PET-OMat-S (machine-learned potential) gives V$_{2}$TiTa$_{3}$C$_{6}$ (P4mm, No. 99) (remark: without LO-TO splitting) a highest optical phonon frequency at Γ of 703 cm-1.